First-principles data

mazorite (Ba₃P₂O₈), strained +4.5% in shear between [1-100] and [11-20]
functional: HSE06 hybrid DFT
calculated energy band gap: 7.0 eV